Calculated properties

compound, space group, theory, remark, result
RbAgTe, P63/mmc, r2SCAN+rVV10, -, density 5.32 g/cm³; energy above competing phases -41 meV/atom; cohesive energy 2.91 eV/atom
KF3, R-3m, r2SCAN+rVV10, -, magnetic moment 0.0 μB per atom
Li3PtSi, P63/mmc, r²SCAN, -, formation energy -0.6 eV per atom
orthorhombic CuY₂KS₄, Cmcm, HSE, -, magnetic moment 0.0 μB per atom
tetragonal FeCu₂Ca₃N₄, P4̄m2, r²SCAN, -, largest atomic moment 2.09 μB; magnetisation 0.00 T; size of the spin polarisation at Fermi level 0.0 %; lead of parallel spins over the best other order -276 meV per magnetic atom
rhombohedral Zr₄P₃Te₂, R3̄m, r2SCAN+rVV10, -, volume 22 Å³ per atom
tetragonal BrCl, P4₁22, r2SCAN+D4, -, calculated band gap 1.9 eV
NaNbSe2, P63/mmc, r²SCAN, without LO-TO splitting, highest zone-center phonon 309 cm⁻¹